- IrNi2Si8Ti (Cmmm, No. 65): PET-OMat-S (machine-learned potential) bulk modulus K 139 GPa
- rutile F2Zn (P4_2/mnm, No. 136): GGA-PBE bulk modulus K 92 GPa; vs expt.: bulk modulus = 105.2 GPa (adiabatic)